Relaxed structures from a DFT study of these cases:
- the etch step (*Ge)GeF3 + F2(g) → *GeF + GeF4(g) (F2 breaking the last Ge-Ge back bond; once the site has reacted with 2 F2) on Si0.5Ge0.5(100)-(2×1), with one F on each dimer atom
- the etch step F2(g) → F (on a further Si and a further Ge) + F (on the site's own Ge), with the surface's Si-Ge parted (the first reaction of F2 near the Ge-Ge back bond of (*Ge)GeF3; once the site has reacted with 2 F2) on Si0.5Ge0.5(100)-(2×1), with one F on each dimer atom

They can include metastable forms and reference structures, such as a clean host or a free molecule. Learned potentials proposed many of the starting structures, and made any amorphous part.

A slab (F12Ge28H16Si28), relaxed in r2SCAN+rVV10 with the first 32 atoms held:
84
Lattice="11.0667 0 0 0 11.0667 0 0 0 25" pbc="T T F"
H 3.6 0.84 6.01
H 9.12 0.84 6.01
H 4.7 1.92 6.02
H 10.26 1.95 6.04
H 0.81 3.58 6.04
H 6.37 3.6 6.02
H 1.93 4.68 6.03
H 7.48 4.72 6.05
H 9.13 6.33 6.04
H 3.58 6.37 6
H 4.72 7.49 6.04
H 10.24 7.5 6.04
H 0.83 9.1 6.05
H 6.34 9.12 6.04
H 1.93 10.23 6.02
H 7.47 10.22 6.02
Ge 2.77 0 6.96
Ge 8.3 0 6.96
Si 0 2.77 6.96
Ge 5.53 2.77 6.96
Ge 2.77 5.53 6.96
Si 8.3 5.53 6.96
Si 0 8.3 6.96
Si 5.53 8.3 6.96
Si 1.38 1.38 8.34
Ge 6.92 1.38 8.34
Si 4.15 4.15 8.34
Ge 9.68 4.15 8.34
Si 1.38 6.92 8.34
Si 6.92 6.92 8.34
Ge 4.15 9.68 8.34
Ge 9.68 9.68 8.34
Si 5.539 0 9.714
Si 2.743 2.792 9.687
Si 0.042 5.52 9.697
Ge 5.533 5.529 9.719
Ge 2.746 8.28 9.745
Si 8.262 8.301 9.662
Ge 0 0.034 9.765
Ge 8.331 2.735 9.783
Ge 9.686 6.949 10.979
Ge 4.171 1.422 11.058
Si 1.345 4.11 11.106
Si 6.958 4.177 11.062
Ge 6.89 9.642 11.103
Si 1.407 9.709 11.08
Si 9.689 1.373 11.218
Ge 4.146 6.9 11.211
Si 8.274 5.606 12.327
Si 2.783 0.003 12.387
Ge 11.055 8.343 12.419
Ge 5.611 2.849 12.48
Si 0.02 2.735 12.552
Ge 2.707 5.45 12.583
Si 5.538 8.307 12.586
Ge 8.322 10.976 12.575
Si 1.415 1.284 13.825
Ge 9.722 4.357 13.753
Si 6.976 6.886 13.818
Si 4.062 9.693 13.824
Ge 6.766 1.237 13.903
Ge 1.292 6.924 13.935
Ge 4.185 4.105 13.991
Si 9.757 9.643 13.963
F 8.298 3.723 14.707
Si 4.926 0.345 15.117
Ge 3.244 2.145 15.112
Ge 8.794 7.785 15.124
Ge 2.211 8.856 15.074
Si 0.492 10.612 15.107
Si 5.544 5.637 15.203
Si 10.546 6.061 15.198
F 9.946 1.908 15.37
Ge 8.25 1.652 15.76
F 4.548 6.713 15.827
F 8.431 11.058 16.283
F 6.293 4.918 16.392
F 0.279 10.956 16.642
F 5.358 11.053 16.606
F 2.774 2.534 16.741
F 10.898 5.585 16.67
F 8.232 8.112 16.734
F 2.628 8.554 16.735
F 7.978 2.518 17.198

A slab (F10Ge27H16Si28), relaxed in r2SCAN+rVV10 with the first 32 atoms held:
81
Lattice="11.0667 0 0 0 11.0667 0 0 0 25" pbc="T T F"
H 3.6 0.84 6.01
H 9.12 0.84 6.01
H 4.7 1.92 6.02
H 10.26 1.95 6.04
H 0.81 3.58 6.04
H 6.37 3.6 6.02
H 1.93 4.68 6.03
H 7.48 4.72 6.05
H 9.13 6.33 6.04
H 3.58 6.37 6
H 4.72 7.49 6.04
H 10.24 7.5 6.04
H 0.83 9.1 6.05
H 6.34 9.12 6.04
H 1.93 10.23 6.02
H 7.47 10.22 6.02
Ge 2.77 0 6.96
Ge 8.3 0 6.96
Si 0 2.77 6.96
Ge 5.53 2.77 6.96
Ge 2.77 5.53 6.96
Si 8.3 5.53 6.96
Si 0 8.3 6.96
Si 5.53 8.3 6.96
Si 1.38 1.38 8.34
Ge 6.92 1.38 8.34
Si 4.15 4.15 8.34
Ge 9.68 4.15 8.34
Si 1.38 6.92 8.34
Si 6.92 6.92 8.34
Ge 4.15 9.68 8.34
Ge 9.68 9.68 8.34
Si 2.733 2.802 9.631
Si 0.028 5.531 9.7
Ge 5.539 5.536 9.722
Ge 2.75 8.278 9.743
Si 8.267 8.286 9.724
Si 5.548 11.053 9.708
Ge 0 0.035 9.763
Ge 8.329 2.74 9.782
Ge 4.076 1.367 10.961
Si 1.422 4.167 11.041
Si 6.912 4.135 11.068
Ge 9.625 6.835 11.083
Si 1.381 9.681 11.074
Si 9.737 1.427 11.21
Ge 4.176 6.933 11.215
Ge 6.93 9.718 11.172
Ge 5.456 2.781 12.337
Si 0.152 2.79 12.446
Ge 11.027 8.319 12.41
Si 2.769 11.034 12.373
Si 8.233 5.405 12.495
Ge 2.727 5.497 12.583
Si 5.577 8.325 12.604
Ge 8.365 0.068 12.663
Si 1.437 1.308 13.781
Si 4.118 9.747 13.833
Ge 6.694 1.423 13.897
Ge 4.186 4.094 13.947
Ge 9.886 4.192 13.86
Si 6.97 6.859 13.857
Ge 1.319 6.979 13.942
Si 9.761 9.662 13.942
F 7.09 2.848 14.884
F 9.535 2.855 14.962
Ge 3.235 2.171 15.112
Ge 8.818 7.781 15.104
Ge 2.245 8.923 15.08
Si 0.489 10.655 15.068
Si 4.949 0.412 15.165
Si 5.496 5.632 15.213
Si 10.592 6.065 15.198
F 4.429 6.693 15.751
F 6.201 5.006 16.477
F 0.166 0.021 16.566
F 5.347 11.053 16.645
F 2.701 2.589 16.715
F 10.94 5.664 16.695
F 8.291 8.192 16.714
F 2.629 8.634 16.752

A slab (F10Ge27H16Si28), relaxed in r2SCAN+rVV10 with the first 32 atoms held:
81
Lattice="11.0667 0 0 0 11.0667 0 0 0 25" pbc="T T F"
H 3.6 0.84 6.01
H 9.12 0.84 6.01
H 4.7 1.92 6.02
H 10.26 1.95 6.04
H 0.81 3.58 6.04
H 6.37 3.6 6.02
H 1.93 4.68 6.03
H 7.48 4.72 6.05
H 9.13 6.33 6.04
H 3.58 6.37 6
H 4.72 7.49 6.04
H 10.24 7.5 6.04
H 0.83 9.1 6.05
H 6.34 9.12 6.04
H 1.93 10.23 6.02
H 7.47 10.22 6.02
Ge 2.77 0 6.96
Ge 8.3 0 6.96
Si 0 2.77 6.96
Ge 5.53 2.77 6.96
Ge 2.77 5.53 6.96
Si 8.3 5.53 6.96
Si 0 8.3 6.96
Si 5.53 8.3 6.96
Si 1.38 1.38 8.34
Ge 6.92 1.38 8.34
Si 4.15 4.15 8.34
Ge 9.68 4.15 8.34
Si 1.38 6.92 8.34
Si 6.92 6.92 8.34
Ge 4.15 9.68 8.34
Ge 9.68 9.68 8.34
Si 2.731 2.803 9.63
Si 0.027 5.532 9.701
Ge 5.539 5.536 9.722
Ge 2.75 8.278 9.743
Si 8.268 8.284 9.724
Si 5.548 11.053 9.708
Ge 0 0.035 9.762
Ge 8.328 2.741 9.781
Ge 4.073 1.367 10.958
Si 1.419 4.167 11.043
Si 6.911 4.134 11.07
Ge 9.624 6.831 11.086
Si 1.38 9.68 11.073
Si 9.737 1.426 11.208
Ge 4.177 6.934 11.214
Ge 6.929 9.715 11.168
Ge 5.453 2.779 12.335
Si 0.147 2.79 12.448
Ge 11.027 8.319 12.41
Si 2.768 11.035 12.372
Si 8.231 5.403 12.501
Ge 2.728 5.499 12.582
Si 5.577 8.326 12.605
Ge 8.365 0.064 12.655
Si 1.437 1.31 13.78
Si 4.122 9.755 13.832
Ge 6.698 1.419 13.886
Ge 4.186 4.096 13.945
Ge 9.893 4.2 13.868
Si 6.969 6.86 13.859
Ge 1.327 6.988 13.942
Si 9.761 9.664 13.939
F 7.137 2.844 14.85
F 9.579 2.892 15.012
Ge 3.236 2.173 15.111
Ge 8.818 7.786 15.102
Ge 2.249 8.932 15.08
Si 0.486 10.659 15.066
Si 4.956 0.419 15.165
Si 5.498 5.63 15.212
Si 10.6 6.077 15.195
F 4.433 6.684 15.766
F 6.211 4.989 16.464
F 0.158 0.027 16.562
F 5.356 11.055 16.643
F 2.703 2.592 16.714
F 10.944 5.671 16.692
F 8.295 8.197 16.713
F 2.634 8.638 16.751

A slab (F10Ge27H16Si28), relaxed in r2SCAN+rVV10 with the first 32 atoms held:
81
Lattice="11.0667 0 0 0 11.0667 0 0 0 25" pbc="T T F"
H 3.6 0.84 6.01
H 9.12 0.84 6.01
H 4.7 1.92 6.02
H 10.26 1.95 6.04
H 0.81 3.58 6.04
H 6.37 3.6 6.02
H 1.93 4.68 6.03
H 7.48 4.72 6.05
H 9.13 6.33 6.04
H 3.58 6.37 6
H 4.72 7.49 6.04
H 10.24 7.5 6.04
H 0.83 9.1 6.05
H 6.34 9.12 6.04
H 1.93 10.23 6.02
H 7.47 10.22 6.02
Ge 2.77 0 6.96
Ge 8.3 0 6.96
Si 0 2.77 6.96
Ge 5.53 2.77 6.96
Ge 2.77 5.53 6.96
Si 8.3 5.53 6.96
Si 0 8.3 6.96
Si 5.53 8.3 6.96
Si 1.38 1.38 8.34
Ge 6.92 1.38 8.34
Si 4.15 4.15 8.34
Ge 9.68 4.15 8.34
Si 1.38 6.92 8.34
Si 6.92 6.92 8.34
Ge 4.15 9.68 8.34
Ge 9.68 9.68 8.34
Si 5.531 0.006 9.715
Si 2.754 2.788 9.697
Si 0.045 5.517 9.694
Ge 5.534 5.523 9.726
Ge 2.748 8.278 9.742
Si 8.257 8.307 9.656
Ge 11.064 0.034 9.76
Ge 8.325 2.742 9.782
Ge 9.686 6.954 10.959
Ge 4.194 1.431 11.092
Si 1.353 4.113 11.109
Si 6.951 4.168 11.081
Ge 6.875 9.644 11.094
Si 1.41 9.711 11.07
Si 9.686 1.376 11.206
Ge 4.141 6.897 11.212
Si 8.275 5.624 12.307
Si 2.77 0.009 12.383
Ge 0.009 8.321 12.397
Si 0.012 2.743 12.54
Ge 8.317 10.978 12.55
Ge 5.682 2.808 12.554
Ge 2.717 5.441 12.597
Si 5.519 8.316 12.584
Ge 9.668 4.326 13.738
Si 1.402 1.297 13.821
Si 6.961 6.892 13.801
Si 4.035 9.7 13.824
Ge 1.269 6.897 13.945
Si 9.752 9.627 13.897
Ge 6.829 1.138 14.024
Ge 4.203 4.089 13.999
F 8.258 3.565 14.506
Ge 3.231 2.146 15.128
Ge 8.784 7.791 15.088
Ge 2.18 8.851 15.077
Si 0.45 10.611 15.07
Si 4.892 0.324 15.174
Si 5.554 5.632 15.203
Si 10.499 6.031 15.193
F 7.896 1.322 15.411
F 4.564 6.703 15.849
F 6.342 4.93 16.379
F 0.109 11.028 16.567
F 2.724 2.547 16.745
F 10.853 5.6 16.681
F 8.241 8.225 16.686
F 2.595 8.573 16.744
F 5.24 10.965 16.664

A slab (F14Ge28H16Si28), relaxed in r2SCAN+rVV10 with the first 32 atoms held:
86
Lattice="11.0667 0 0 0 11.0667 0 0 0 25" pbc="T T F"
H 3.6 0.84 6.01
H 9.12 0.84 6.01
H 4.7 1.92 6.02
H 10.26 1.95 6.04
H 0.81 3.58 6.04
H 6.37 3.6 6.02
H 1.93 4.68 6.03
H 7.48 4.72 6.05
H 9.13 6.33 6.04
H 3.58 6.37 6
H 4.72 7.49 6.04
H 10.24 7.5 6.04
H 0.83 9.1 6.05
H 6.34 9.12 6.04
H 1.93 10.23 6.02
H 7.47 10.22 6.02
Ge 2.77 0 6.96
Ge 8.3 0 6.96
Si 0 2.77 6.96
Ge 5.53 2.77 6.96
Ge 2.77 5.53 6.96
Si 8.3 5.53 6.96
Si 0 8.3 6.96
Si 5.53 8.3 6.96
Si 1.38 1.38 8.34
Ge 6.92 1.38 8.34
Si 4.15 4.15 8.34
Ge 9.68 4.15 8.34
Si 1.38 6.92 8.34
Si 6.92 6.92 8.34
Ge 4.15 9.68 8.34
Ge 9.68 9.68 8.34
Si 5.539 0 9.714
Si 2.743 2.792 9.686
Si 0.042 5.518 9.697
Ge 5.535 5.528 9.721
Ge 2.746 8.28 9.744
Si 8.261 8.3 9.661
Ge 11.065 0.037 9.764
Ge 8.331 2.737 9.783
Ge 9.684 6.945 10.977
Ge 4.172 1.423 11.059
Si 1.344 4.108 11.106
Si 6.96 4.177 11.068
Ge 6.889 9.642 11.101
Si 1.407 9.712 11.077
Si 9.689 1.377 11.22
Ge 4.146 6.9 11.209
Si 8.28 5.602 12.336
Si 2.783 0.004 12.387
Ge 11.053 8.345 12.408
Ge 5.61 2.848 12.483
Si 0.021 2.736 12.558
Ge 2.708 5.447 12.579
Si 5.538 8.306 12.583
Ge 8.317 10.981 12.572
Si 1.414 1.281 13.829
Ge 9.73 4.356 13.772
Si 6.973 6.885 13.816
Si 4.063 9.691 13.822
Ge 6.763 1.236 13.908
Ge 1.29 6.924 13.919
Ge 4.181 4.104 13.995
Si 9.754 9.644 13.951
F 8.305 3.716 14.719
Si 4.922 0.343 15.12
Ge 3.24 2.144 15.118
Ge 8.786 7.794 15.116
Ge 2.212 8.849 15.064
Si 0.491 10.599 15.099
Si 5.543 5.636 15.204
Si 10.545 6.085 15.195
F 9.941 1.877 15.341
Ge 8.249 1.646 15.764
F 4.55 6.712 15.832
F 8.424 11.057 16.3
F 6.295 4.914 16.39
F 0.273 10.909 16.64
F 5.353 11.049 16.608
F 2.765 2.529 16.747
F 10.916 5.68 16.686
F 8.233 8.12 16.729
F 2.622 8.542 16.726
F 7.989 2.525 17.197
F 10.895 3.401 17.707
F 10.849 2.077 18.157

A slab (F14Ge28H16Si28), relaxed in r2SCAN+rVV10 with the first 32 atoms held:
86
Lattice="11.0667 0 0 0 11.0667 0 0 0 25" pbc="T T F"
H 3.6 0.84 6.01
H 9.12 0.84 6.01
H 4.7 1.92 6.02
H 10.26 1.95 6.04
H 0.81 3.58 6.04
H 6.37 3.6 6.02
H 1.93 4.68 6.03
H 7.48 4.72 6.05
H 9.13 6.33 6.04
H 3.58 6.37 6
H 4.72 7.49 6.04
H 10.24 7.5 6.04
H 0.83 9.1 6.05
H 6.34 9.12 6.04
H 1.93 10.23 6.02
H 7.47 10.22 6.02
Ge 2.77 0 6.96
Ge 8.3 0 6.96
Si 0 2.77 6.96
Ge 5.53 2.77 6.96
Ge 2.77 5.53 6.96
Si 8.3 5.53 6.96
Si 0 8.3 6.96
Si 5.53 8.3 6.96
Si 1.38 1.38 8.34
Ge 6.92 1.38 8.34
Si 4.15 4.15 8.34
Ge 9.68 4.15 8.34
Si 1.38 6.92 8.34
Si 6.92 6.92 8.34
Ge 4.15 9.68 8.34
Ge 9.68 9.68 8.34
Si 5.538 0 9.714
Si 2.741 2.793 9.687
Si 0.041 5.519 9.698
Ge 5.534 5.529 9.719
Ge 2.745 8.282 9.746
Si 8.263 8.299 9.661
Ge 0 0.035 9.764
Ge 8.334 2.735 9.782
Ge 9.686 6.948 10.981
Ge 4.167 1.422 11.057
Si 1.342 4.109 11.11
Si 6.964 4.18 11.06
Ge 6.889 9.639 11.099
Si 1.406 9.713 11.083
Si 9.694 1.375 11.219
Ge 4.144 6.898 11.208
Si 8.277 5.604 12.334
Si 2.779 0.009 12.394
Ge 11.055 8.344 12.418
Ge 5.611 2.851 12.468
Si 0.019 2.736 12.564
Ge 2.706 5.45 12.583
Si 5.536 8.304 12.582
Ge 8.325 10.973 12.564
Si 1.414 1.29 13.845
Ge 9.718 4.354 13.771
Si 6.975 6.889 13.817
Si 4.054 9.682 13.82
Ge 6.76 1.228 13.877
Ge 1.287 6.922 13.935
Ge 4.192 4.106 13.983
Si 9.756 9.645 13.961
F 8.288 3.72 14.716
Si 4.931 0.332 15.099
Ge 3.271 2.141 15.105
Ge 8.789 7.791 15.123
Ge 2.204 8.854 15.078
Si 0.485 10.612 15.115
Si 5.543 5.641 15.201
Si 10.541 6.069 15.205
F 9.911 1.883 15.346
Ge 8.217 1.638 15.746
F 4.538 6.715 15.815
F 8.405 11.052 16.285
F 6.288 4.931 16.397
F 0.263 10.952 16.65
F 5.369 11.051 16.589
F 10.902 5.631 16.687
F 8.226 8.117 16.732
F 2.627 8.552 16.737
F 2.908 2.531 16.765
F 7.877 2.502 17.174
F 0.643 2.88 17.487
F 10.367 3.003 17.882

A slab (F14Ge28H16Si28), relaxed in r2SCAN+rVV10 with the first 32 atoms held:
86
Lattice="11.0667 0 0 0 11.0667 0 0 0 25" pbc="T T F"
H 3.6 0.84 6.01
H 9.12 0.84 6.01
H 4.7 1.92 6.02
H 10.26 1.95 6.04
H 0.81 3.58 6.04
H 6.37 3.6 6.02
H 1.93 4.68 6.03
H 7.48 4.72 6.05
H 9.13 6.33 6.04
H 3.58 6.37 6
H 4.72 7.49 6.04
H 10.24 7.5 6.04
H 0.83 9.1 6.05
H 6.34 9.12 6.04
H 1.93 10.23 6.02
H 7.47 10.22 6.02
Ge 2.77 0 6.96
Ge 8.3 0 6.96
Si 0 2.77 6.96
Ge 5.53 2.77 6.96
Ge 2.77 5.53 6.96
Si 8.3 5.53 6.96
Si 0 8.3 6.96
Si 5.53 8.3 6.96
Si 1.38 1.38 8.34
Ge 6.92 1.38 8.34
Si 4.15 4.15 8.34
Ge 9.68 4.15 8.34
Si 1.38 6.92 8.34
Si 6.92 6.92 8.34
Ge 4.15 9.68 8.34
Ge 9.68 9.68 8.34
Si 2.746 2.792 9.684
Si 0.041 5.521 9.695
Ge 5.533 5.529 9.722
Ge 2.747 8.277 9.743
Si 8.261 8.304 9.664
Si 5.542 11.065 9.714
Ge 11.063 0.035 9.766
Ge 8.328 2.736 9.783
Ge 9.685 6.949 10.977
Ge 4.176 1.422 11.055
Si 1.349 4.113 11.098
Si 6.956 4.175 11.069
Ge 6.89 9.645 11.111
Si 1.405 9.704 11.074
Si 9.682 1.374 11.22
Ge 4.148 6.903 11.214
Si 8.275 5.607 12.329
Ge 11.053 8.343 12.417
Si 2.79 11.061 12.372
Si 0.024 2.737 12.536
Ge 5.609 2.845 12.49
Ge 2.706 5.452 12.581
Si 5.54 8.307 12.594
Ge 8.313 10.985 12.592
Ge 9.738 4.361 13.741
Si 1.415 1.273 13.791
Si 6.976 6.881 13.825
Si 4.063 9.699 13.827
Ge 6.752 1.241 13.937
Ge 1.292 6.926 13.934
Ge 4.176 4.106 13.994
Si 9.755 9.641 13.964
F 8.32 3.705 14.689
Si 4.903 0.35 15.145
Ge 3.21 2.15 15.1
Ge 8.796 7.781 15.127
Ge 2.211 8.859 15.072
Si 0.493 10.616 15.095
F 9.956 1.832 15.236
Si 5.55 5.621 15.211
Si 10.55 6.059 15.198
Ge 8.282 1.663 15.763
F 4.57 6.692 15.865
F 8.431 0.011 16.321
F 6.31 4.874 16.378
F 0.289 10.977 16.628
F 5.331 11.029 16.627
F 2.597 2.569 16.679
F 10.904 5.58 16.669
F 8.238 8.111 16.738
F 2.632 8.554 16.732
F 8.229 2.583 17.192
F 4.64 2.545 17.929
F 5.895 2.404 18.546
